Computed values

r²SCAN on HSE06 geometries predicts that the (Sn(Si)–Ga(Si)) defect complex in Si (charge 0, spin 1/2, about C3v symmetry, nucleus: Ga with 3 Si at 2.36 to 2.37 Å and 1 Sn at 2.66 Å, part of the defect, 2.66 Å from the atom with the most spin) (remark: probably depends on the cell's size) has a net spin within the atom's Voronoi cell of 0.105 electrons.